Computed values

formula; space group; case; functional; remark; result
FeSi-type manganese monosilicide; -; (001) biaxial strain, ε = +2.25%; HSE06; doubtful; "total energy per atom referenced to zero strain 9.223 meV per atom; average in-plane normal stress (+ tensile, − compressive) 4.024 GPa"
Al2GaB2P5; Cm, monoclinic; +3% [010] uniaxial strain; PET-OMAD-S (machine-learned potential); -; "total energy per atom referenced to zero strain 6.815 meV per atom; tension-positive uniaxial stress 4.392 GPa"
magnesium boron nitride; P4/mmm, tetragonal; +1.2% [110] uniaxial strain; PBEsol; -; "total energy per atom referenced to zero strain 0.643 meV per atom; tension-positive uniaxial stress 1.671 GPa"
yttrium orthoaluminate; P3m1, trigonal; -3% (0001) biaxial strain, out-of-plane dimension fixed; MACE-MPA-0 (machine-learned potential); -; "total energy per atom referenced to zero strain 28.06 meV per atom; average in-plane normal stress (+ tensile, − compressive) -12.11 GPa"
CaSnS2; P4/mmm, tetragonal; +3% (001) biaxial strain, out-of-plane dimension fixed; SevenNet-0 (machine-learned potential); -; "total energy per atom referenced to zero strain 16.32 meV per atom; average in-plane normal stress (+ tensile, − compressive) 3.287 GPa"
tantala; Cmmm, orthorhombic; (100) biaxial strain, ε = +2.4%; PBEsol; -; "total energy per atom referenced to zero strain 23.33 meV per atom; average in-plane normal stress (+ tensile, − compressive) 10.88 GPa"
InAlB2N4; Pm; -2.25% uniaxial strain along [001]; r2SCAN; -; "total energy per atom referenced to zero strain 6.140 meV per atom; tension-positive uniaxial stress -9.422 GPa"
AlNbO4; Pnc2; +1.6% uniaxial strain along [100]; TM; -; "total energy per atom referenced to zero strain 2.357 meV per atom; tension-positive uniaxial stress 4.958 GPa"
B1 aluminum nitride; -; +1.6% axial strain along [111] at fixed cross-section; LDA; -; "total energy per atom referenced to zero strain 4.191 meV per atom; tension-positive uniaxial stress 11.08 GPa"
GaBr2I; P6_3/mmc, hexagonal; (11-20) biaxial strain, ε = -1%; WC; -; "total energy per atom referenced to zero strain 0.258 meV per atom; average in-plane normal stress (+ tensile, − compressive) -0.110 GPa"
Cs2P2SO5; Imm2, orthorhombic; +2% (001) biaxial strain, out-of-plane dimension fixed; LDA; -; "total energy per atom referenced to zero strain 2.543 meV per atom; average in-plane normal stress (+ tensile, − compressive) 0.906 GPa"
theta-aluminum oxide; -; -0.5% [010] uniaxial strain; MS-B86bl; -; "total energy per atom referenced to zero strain 0.297 meV per atom; tension-positive uniaxial stress -1.746 GPa"